TiTe3 (Cmcm, orthorhombic) by DFT-LDA -> volume 26 Å³/atom
MgHg4Se2Te3 (I-4m2, tetragonal) by SevenNet-0 (machine-learned potential) -> lowest optical phonon at the zone centre (negative if imaginary) 13.47 cm⁻¹